{"compound": "SiH2CH3(ads) on CoSi(100) with Co/Si termination", "method": "RPBE//rev-vdW-DF2", "remark": "the same calculation in rev-vdW-DF2 missed its lab check", "ΔEf (vs. CH4(g), SiH4(g), H2(g)) [eV]": -0.24}
{"compound": "gaseous HfCpBr", "system": "name: bromo(cyclopentadienyl)hafnium", "method": "PBE0-D3(BJ)//ωB97X-D3(BJ)", "remark": "not checked against measurements; a ground state's spin is unsure", "IE_v [eV]": 6.68, "IE_ad [eV]": 6.39, "vertical first electron affinity [eV]": 0.62, "EA (adiabatic) [eV]": 0.67}
{"compound": "O vacancy occupied by two H in amorphous In-Ga-Zn oxide with In:Ga:Zn = 2:1:3", "system": "Fermi level at the conduction-band minimum, relative to ½O2 and ½H2", "method": "r2SCAN", "remark": "a learned potential made the glass; not checked against measurements", "standard deviation of the defect formation energy across sites (q = +2) [eV]": 0.53, "standard deviation of the defect formation energy across sites (q = 0) [eV]": 0.49}
{"compound": "F⁻-assisted hydrolysis of the Si–O bond in Si(OSiH3)2(OH)-OSiH3 (SiO2 cluster model) in aqueous solution", "system": "explicit solvation by 3 further H2O, 1 mol dm⁻³ etchant, by an associative mechanism", "method": "r2SCAN-D4/SMD//B3LYP-D4", "remark": "this method missed its lab check; in ωB97M-V/SMD it lies below a neighboring minimum, so is no barrier from that side", "Gibbs free energy of TS3 (H transfer) relative to the separated reactants at 25 °C [kJ/mol]": 51.3}
{"compound": "gaseous MoEtCl3⁺", "system": "doublet, rearranged, cation of: trichloro(ethyl)molybdenum", "method": "ωB97X-D3(BJ)", "minimum Mo-C distance [Å]": 2.016, "minimum Mo-Cl distance [Å]": 2.170}
{"compound": "(100) face of β-ZrF4", "system": "reaction Zr* + F* + HCOOH(g) → Zr(HCOO)* + HF(g) at a top Zr atom (originally bonded to 6 F), surface unit cell of 1.54 nm²", "method": "r2SCAN+rVV10", "remark": "not checked against measurements", "ligand uptake energy (negative = exothermic) [eV]": -0.51}
{"compound": "surface-bound MoOCl2 on silicon-terminated tetragonal MoSi2(112)", "method": "r2SCAN+rVV10//rev-vdW-DF2", "remark": "the same calculation in rev-vdW-DF2 missed its lab check; some starts fell apart, so it may be short-lived", "adsorbate binding energy (negative = attractive) [eV]": -4.32, "E_f (vs. Mo(s), HCl(g), H2O(g), H2(g)) [eV]": -3.35}
{"compound": "*Mo(CO)3 → *Mo(CO)2 + *CO on β-Mo2N(001) (Mo/N-terminated)", "method": "optB88-vdW//rev-vdW-DF2", "remark": "the same calculation in rev-vdW-DF2 missed its lab check; the saddle has no imaginary mode on a rigid slab", "activation barrier relative to the adsorbed reactant [eV]": 0.29}
{"compound": "amorphous InGaZnO4 of low density (5.24 g/cm³)", "system": "O atom (bonded to 1 In and 2 Ga; 3.96 Å from the defect) at an O vacancy holding two H (charge +2; as one H on metal and a hydroxyl; the missing O was bonded to 2 Ga and 1 Zn; nearest metals Ga at 1.9 Å, Ga at 1.9 Å, Zn at 2.6 Å, In at 3.6 Å and Ga at 3.8 Å)", "method": "HSE06 on r2SCAN geometries", "remark": "such values missed their lab check; a learned potential made the glass", "¹⁷O quadrupole coupling constant (C_Q) [MHz]": 5.69}
{"compound": "dissociative ionization of gaseous WCl3(NH2) to WCl3⁺ + NH2 + 2e⁻ by electron impact", "method": "r2SCAN-D4//ωB97X-D3(BJ)", "remark": "not checked against measurements; a ground state's spin is unsure", "Eth (thermochemical, 0 K) [eV]": 11.65}
{"compound": "Al0.83Sc0.17N in the flat-layer P6_3/mmc-type hexagonal structure (planarity imposed), 12.5% of cation sites occupied by Lu", "system": "zero stress, one Al34Sc8Lu6N48 special quasirandom structure (SQS)", "method": "r2SCAN+rVV10", "Q_Bader(Al), mean [e]": 2.51, "Q_Bader(Lu), mean [e]": 1.92, "Q_Bader(Sc), mean [e]": 1.88, "Q_Bader(N), mean [e]": -2.33}
{"compound": "hydroxylated β-Ga2O3(010) with 5.8 terminal and 5.8 bridging OH/nm²", "system": "reaction O-H* + O-Sn(NMe2)3* → (O)2Sn(NMe2)2* + HNMe2 (later ligand exchange; following O-H* + Sn(NMe2)4 → O-Sn(NMe2)3* + HNMe2; the grafted Sn is bonded to one O and one OH of the surface), surface cell area 1.37 nm²", "method": "RPBE//r2SCAN+rVV10", "remark": "r2SCAN+rVV10 missed its lab check on barriers; a higher saddle may lie on the way", "reaction barrier referenced to the starting point of the path [eV]": 0.24, "reverse barrier height with respect to the products in their adsorbed state [eV]": 0.39, "ΔE‡_overall, largest rise from any state to a subsequent one, desorption step included [eV]": 0.35}